Calculated properties

r²SCAN gives MgSe (#160) (under uniaxial strain of +3% in the [1-100] direction) (remark: without LO-TO splitting) a highest-frequency Γ mode without LO–TO splitting of 310 cm⁻¹. PET-OMat-S (machine-learned potential) predicts that HfScSi (#46) (remark: without LO-TO splitting) has a highest-frequency Γ mode without LO–TO splitting of 307 cm⁻¹. PET-OMat-S (machine-learned potential) gives BeZnGe2N4 (#82) (remark: without LO-TO splitting) a highest-frequency Γ mode without LO–TO splitting of 724 cm⁻¹. rev-vdW-DF2 predicts that Pb3STe2 (Imm2) (on the lattice of Hg3STe2) (remark: doubtful: the cells may differ in a second way, such as a distortion that only some of them made, so their differences needn't come from the stated change; without LO-TO splitting) has a highest-frequency Γ mode without LO–TO splitting of 236 cm⁻¹. HSE06 predicts that Sc3Se2S (#71) (remark: without LO-TO splitting) has a highest-frequency Γ mode without LO–TO splitting of 384 cm⁻¹. MACE-MPA-0 (machine-learned potential) gives Hf2RhCu3 (#99) (remark: without LO-TO splitting) a highest-frequency Γ mode without LO–TO splitting of 181 cm⁻¹. Stillinger-Weber (force field) predicts that CdZn3Se3Te (Pmm2) (+1.2% uniaxial strain along [010]) (remark: without LO-TO splitting) has a highest-frequency Γ mode without LO–TO splitting of 316 cm⁻¹. r²SCAN gives MgCdZn3S5 (R3m) (remark: without LO-TO splitting) a highest-frequency Γ mode without LO–TO splitting of 398 cm⁻¹.